Calculated properties

formula & symmetry & case & method & remark & result & observed \\
\hline
La2Cl5At & Pm & neutral At interstitial, 32-atom cell & hybrid DFT (HSE06) & - & calculated widest gap near the Fermi level 1.542 eV; calculated gap between filled and empty levels 1.542 eV; net spin moment of the cell 1 μB; largest spin moment on one atom 0.512 μB & - \\
Mo4S2Se5Te & Pm & V substituting for Mo (next to 2 S, 3 Se and 1 Te), 1 in 16 & GFN1-xTB (tight binding) & doubtful: it relaxed to a cell whose proportions differ from the given one's by over 8% & calculated widest gap near the Fermi level 0.497 eV; calculated gap between filled and empty levels 0.000 eV & - \\
RbAg3Te2 & P-3m1 & - & DD-RSH-CAM & - & calculated widest gap near the Fermi level 3.336 eV; calculated gap between filled and empty levels 3.336 eV & - \\
Ba₃N₂O₁₂Si₆ & No. 147 & - & hybrid DFT (HSE06) & - & calculated widest gap near the Fermi level 6.365 eV; calculated gap between filled and empty levels 6.365 eV & optical gap = 5.25 eV (powder, Tauc plot with exponent 1/2, diffuse reflectance) \\